{"formula": "C14H16Ag2F6N6O8S2", "sg": "C2/m", "case": "(20-1) surface plane, F-terminated, with C, 2 F, 2 O, S, 2 H, OH, O, H, 2 H, CH2 and 3 C beneath", "xc": "r2SCAN+rVV10", "computed E_g,surf [eV]": 1.61}
{"formula": "BaSc2Te4", "sg": "Pnma", "case": "Zr on Sc's site, site 4c at 0.08 0.25 0.9", "xc": "r2SCAN+rVV10 with HSE06 band edges", "zero-phonon line (ZPL) for hole capture at q = 0 [eV]": 0.82, "Franck–Condon shift for hole capture at charge 0 [eV]": 0.13, "free-to-bound emission peak (radiative hole capture, initial q = 0) [eV]": 0.69, "300 K emission peak width (FWHM) for capture of a VBM hole by the 0 charge state [eV]": 0.19}